DFT results

compound & space group & functional & result \\
\hline
InSiS$_{3}$ & #162 & r2SCAN+D3(BJ) & energy of formation -0.8 eV/atom \\
CsLi2VO4 & I-42m & r²SCAN & computed band gap 3.7 eV \\